First-principles data

[optB88-vdW//r²SCAN+rVV10] amorphous SiO2 with 4.1 OH per 100 Å² of surface, reaction O-H* + Hf(NMe2)4 → O-Hf(NMe2)3* + HNMe2 (Hf(NMe2)4 = tetrakis(dimethylamido)hafnium) at a full inhibitor layer of 1,2,4-triazole (bound by triazole + OH* → C2H2N3* + H2O; 3.4 per nm²), 1.45 nm² of surface per supercell (remark: not checked against measurements; a higher saddle may lie on the way; an unconfirmed saddle; one patch of a glass that a learned potential made; the slab has a lower form): ETS relative to the separated reactants = -0.20 eV, surface reaction barrier starting from the adsorbed state = 1.08 eV